Calculated properties

Crystal	Space group	System	Functional	Remark	Result
amorphous InGaZnO4	-	O atom (bonded to 1 In and 2 Ga; 2.76 Å from the defect) at an O vacancy holding two H (charge 0; as two H on metals; the missing O was bonded to 2 In and 1 Ga; nearest metals In at 2.0 Å, Ga at 2.0 Å, In at 2.9 Å, Ga at 3.6 Å and Ga at 3.9 Å)	r²SCAN	such values missed their lab check; a learned potential made the glass; includes a lasting rearrangement of the glass	¹⁷O quadrupolar coupling constant C_Q 4.87 MHz; quadrupole asymmetry parameter η 0.34
breaking of the germanium–germanium bond in Ge(GeH$_3$)(OH)$_2$-GeH$_3$ (a molecular model of germanium) by the HF$_2$⁻ anion with the NH$_4$⁺ cation in water	-	1 M pre-complexed etchant, +3 explicit H2O, associative route, alternative to the lowest route found	ωB97M-V/C-PCM//B3LYP-D4	this method missed its lab check; ωB97M-V's barriers for Ge and SiGe are far above those from measured etch rates	Δ‡G at 25 °C (greatest increase from the reactants or any preceding local minimum) 132.0 kJ mol⁻¹
gas-phase reaction [Ag(NEtMe)]2 → 2 Ag(NEtMe)	-	-	a collision-limit estimate on PBE0-D3(BJ)	not checked against measurements	maximum possible log10 k∞ at 200 °C, k∞ in s⁻¹ -1.1; maximum possible log10 k∞ at 300 °C, k∞ in s⁻¹ 2.6; maximum possible log10 k∞ at 400 °C, k∞ in s⁻¹ 5.3
amorphous-phase Si$_4$O$_5$N$_2$	-	one triplet O2 molecule, at one cell's bottleneck, in a ring of 7 Si, 2 N and 5 O atoms, centred 2.02 Å from the nearest atom of the undisturbed glass, closest contact O to N 2.32 Å, at the transition state	r2SCAN+rVV10	a learned potential made the glass; the search can miss sites where the gas takes an electron or reacts	sum of the net Bader charges of the molecule's atoms -0.14 e; on-molecule spin as a fraction of the free-molecule spin (S/S$_{free}$) 0.93; molecular bond distance d$_{mol}$ 1.231 Å; largest atomic displacement u$_{max}$ (glass atoms only) 0.54 Å; glass-network distortion energy ΔE$_{dist}$ 0.78 eV
gas-phase dissociation GeMe3(StBu) → GeMe3 + StBu	-	-	PBE0-D3(BJ)//ωB97X-D3(BJ)	not checked against measurements	bond dissociation energy (BDE) at 0 K 3.33 eV
AlN	-	point defect As$_\text{Al}$, charge +1, spin 1/2, about Cs symmetry, nucleus: N with 3 Al at 1.90 to 1.94 Å and 1 As at 1.94 Å, 3.32 Å from the atom with the most spin, mean of 2 alike	r2SCAN on HSE06 geometries	this charge is never the stable one; in a test radical the isotropic part was over 25% off the all-electron value	isotropic part of the nitrogen-14 hyperfine tensor 61.5 MHz; dipolar hyperfine coupling T of ¹⁴N (A∥ = A$_{iso}$ + 2T) 7.78 MHz
reaction cymene* + O* → cyclo[C(CH(CH2)(CH3))CHCHC(CH3)CHCH]* + OH* on Ru(10-15)	-	cymene: p-cymene	RPBE//rev-vdW-DF2	-	transition-state energy relative to the separately adsorbed reactants 1.78 eV
the gas-phase protolysis Pt(CH3)2(cod) + HCOOH → Pt(HCOO)(CH3)(cod) + CH4	-	cod: 1,5-cyclooctadiene	ωB97M-V//ωB97X-D3(BJ)	-	Eckart tunneling coefficient of the highest-lying transition state at 100 °C 2.1; Eckart tunneling coefficient of the highest-lying transition state at 200 °C 1.6; Eckart tunneling coefficient of the highest-lying transition state at 300 °C 1.3; Eckart tunneling coefficient of the highest-lying transition state at 400 °C 1.2
the aqueous cleavage of the Si-C bond of SiF3-CH3 (a cluster model of a low-k organosilicate) by F⁻	-	no further explicit waters, etchant at 1 mol/L, associative path	LC-ωPBE-D3(BJ)/SMD//B3LYP-D4	this method missed its lab check; no saddle was found, so a constrained structure stands in for it; in ωB97M-V/SMD it lies below a neighboring minimum, so is no barrier from that side; with so few waters the separated reactants lie too high, so the etchant seems too reactive	free energy of the Si–F bond-forming transition state TS1 relative to the isolated reactants at 25 °C 19.3 kJ mol⁻¹
the aqueous equilibrium [Ag(CN)2]⁻ + CN⁻ ⇌ [Ag(CN)3]²⁻	-	ligand, in any protonation state: cyanide	r2SCAN-D4/SMD//B3LYP-D4 with 12 explicit outer waters	the same calculation in ωB97M-V/SMD missed its lab check; the method's mean absolute error on like measurements is 1.9 log units	log₁₀ K$_{bind}$ (25 °C) 3.7
Ir(111), with a quarter layer of O in fcc hollows (2×2), after adsorbing 11.8 Cl per nm²	-	1.02 nm² supercell	r2SCAN+rVV10	a rebuilt layer, which a real surface needn't reach; r2SCAN+rVV10's magnetism here may be an artefact	pre-modification mean Bader charge of surface Ir that becomes bonded to 1 added Cl 0.15 e; mean net atomic charge (Bader) after modification, surface Ir with 1 added Cl neighbours 0.27 e; mean length of the intact back bonds to Ir, O before the modification (surface Ir bonded to 1 Cl of the added atoms) 2.687 Å; mean length of the intact back bonds to Ir, O after the modification (surface Ir bonded to 1 Cl of the added atoms) 2.665 Å
amorphous SiO$_2$ with 4.1 OH per 100 Å² of surface	-	reaction O-H* + CoCp2 → O-Co(C5H5)* + CpH (CoCp2 = bis(cyclopentadienyl)cobalt) at a full inhibitor layer of acetic acid (bound by AcOH + OH* → C2H3O2* + H2O; 3.4 per nm²), surface cell area 1.45 nm²	optB88-vdW//r2SCAN+rVV10	not checked against measurements; one patch of a glass that a learned potential made; the slab has a lower form	reaction energy from the separated reactants to the adsorbed products 0.35 eV; reaction energy from the separated reactants to the separated products 0.71 eV
[Cd(H$_2$O)$_7$]²⁺ + CH$_2$N$_5$⁻ = [Cd(CH$_2$N$_5$)(H$_2$O)$_5$]⁺ + 2 H$_2$O (aqueous)	-	ligand, in any protonation state: 5-aminotetrazolate	LC-ωPBE-D3(BJ)/SMD//B3LYP-D4 with no outer waters	the same calculation in ωB97M-V/SMD missed its lab check; the method's mean absolute error on like measurements is 8.8 log units	log₁₀ K$_{bind}$ (25 °C) 7.0
hydroxylated (111)-oriented MgO slab with 13.1 bridged OH groups per nm²	-	F atom (in C2F3O2; bonded to C; accepting an H bond from O; one of 3 alike) of the adsorbed product of the step OH* + CF3COOH → O2CCF3* + H2O, surface coverage 1.09 nm⁻²	r2SCAN ΔSCF on r2SCAN+rVV10 geometries	not checked against measurements; the product may have lower forms	F 1s binding energy shift relative to F bonded to C in gas-phase CF$_3$COOH -2.77 eV; F 1s BE shift, initial-state part (reference: F bonded to C in gas-phase CF$_3$COOH) -1.62 eV; screening contribution to the F 1s binding energy shift with respect to F bound to C in gaseous CF$_3$COOH -1.15 eV
pristine Cu$_2$O(111)	-	ordered monolayer of the alcohol C18H38O (R-OH → RO* + H*, R = octadecyl, H* on a surface anion), 3.23 molecules/nm², 1 per cell	BEEF-vdW on rev-vdW-DF2 geometries	not checked against measurements; a non-stoichiometric surface may be more stable; protons moved, so the layer isn't quite the equation's product; includes a rearrangement of the surface	SAM formation energy per molecule vs the unfunctionalized surface and gas-phase precursor (negative if exothermic) -2.20 eV
indium zinc oxide (amorphous, 1 In per 3 Zn)	-	O atom (bonded to 2 In and 2 Zn at 1.99 to 2.26 Å), quenched sample no. 3, free of defects	r²SCAN	such values missed their lab check; a learned potential made the glass	¹⁷O quadrupolar coupling constant C_Q 3.06 MHz; quadrupole asymmetry parameter η 0.76
Rh thermal ALD on Rh(211) (precursor: RhCp(1,3-butadiene), reactant: HCOOH)	-	doses: 10 Pa for 2 s then 100 Pa for 10 s, with 5 s purges	a mean-field microkinetic model on optB88-vdW//rev-vdW-DF2 (worse than guessing on published processes)	this model missed its lab check; every site acts as a step edge in the model; the precursor already loosens a ligand as it lands; the model has no sink for the precursor's carbon, so any that stays limits growth; no growth of Rh, with solid C favoured; that may be false, as this functional puts deposition too far uphill	net Rh GPC at 100 °C 0.00 atoms/nm²; net Rh GPC at 200 °C 0.00 atoms/nm²
Si-H bond cleavage in Si(GeH$_3$)(SiH$_3$)$_2$-H (a cluster model of SiGe) by F⁻ in aqueous solution	-	associative attack at 1 molar etchant, with 3 more water molecules included explicitly	B3LYP-D4/C-PCM	this method missed its lab check	free energy rise between the two structures that determine the ωB97M-V barrier (25 °C) 137.9 kJ mol⁻¹
pristine cobalt (0001) substrate	-	surface Co atom (bonded to H and 9 Co; level with the adsorbate-free surface's top heavy atom; one of 2 alike) beside reacted trisilylamine (split into H8NSi3 (on Co) and H (on Co)), surface coverage 1.19 nm⁻²	r2SCAN ΔSCF on r2SCAN+rVV10 geometries	its lab check passed, but had no case like this; other products may be lower; about the mean of a spin-split line	Co 2p3/2 relative binding energy (substrate line set to zero) -0.07 eV; initial-state contribution to the Co 2p3/2 core-level shift relative to the substrate peak -0.05 eV; final-state component of the Co 2p3/2 CLS (referenced to the substrate line) -0.02 eV
Ni	Fm-3m	Si on Ni's site	RPBE	this method missed its lab check	isotropic elastic dipole (positive for lattice expansion) -0.9 eV
the reaction CH3C* → CH3* + C* on Ni/Si-terminated NiSi(111)	-	-	harmonic transition-state theory on rev-vdW-DF2	this method missed its lab check on barriers; the surface itself rearranges	log10 of the backward rate constant in site⁻¹ s⁻¹ at 300 °C and unit coverages -6.6
CHBr⁺ formation from gas-phase CHClBr (e⁻ + CHClBr → CHBr⁺ + Cl + 2e⁻)	-	-	PBE0-D3(BJ)//ωB97X-D3(BJ)	not checked against measurements	thermochemical onset at 0 K 12.77 eV
gaseous ZnEt(NHtBu)	-	name: (tert-butylamido)(ethyl)zinc	ωB97M-V//ωB97X-D3(BJ)	not checked against measurements	ionisation energy (vertical) 7.81 eV; adiabatic ionization potential 7.59 eV
cyclo[CH$_2$CH$_2$CH$_2$CH$_2$CH$_2$CH$_2$]/tetragonal WSi$_2$(112) (Si-terminated)	-	-	r2SCAN+rVV10//rev-vdW-DF2	the same calculation in rev-vdW-DF2 missed its lab check	E$_{ad}$ (negative = bound) -0.47 eV; formation energy with CH$_4$(g) and H$_2$(g) as reference states 3.87 eV